r²SCAN predicts that substitutional N on an O site near the amorphous HfO2/amorphous InGa3Zn2O8 interface (0.1 Å into the amorphous InGa3Zn2O8 from interface 1, at a site bonded to 2 Hf + 1 In) (remark: one site in one model; a metastable level in HSE06; the glass itself may hold the carrier; includes a wider rearrangement of the stack; not converged with the cell's size; the same calculation in HSE06 missed its lab check) has a (0/-1) charge transition level above the VBM of amorphous InGa3Zn2O8 of 1.30 eV.